silicon adatom on the mixed ruthenium–silicon termination of CsCl-type RuSi(110), without surface reconstruction | r²SCAN + transition-state theory with r²SCAN vibrations (remark: this method missed its lab check on pure metals' adatoms) | log10[D_d (cm²/s)] along [001] at T = 300 °C: -6.8 | log10 of the surface diffusion coefficient for mass transport times layer thickness, δD_s in cm³/s, at 100 °C along [001] for the stoichiometric crystal: -18.8 | log10 of the surface diffusion coefficient for mass transport times layer thickness, δD_s in cm³/s, at 300 °C along [001] for the stoichiometric crystal: -16.0 | log10 of the surface diffusion coefficient for mass transport times layer thickness, δD_s in cm³/s, at 400 °C along [001] for the stoichiometric crystal: -15.2